According to HSE, SrAg2SiF8 in P2/m has a calculated bandgap of 4.08 eV.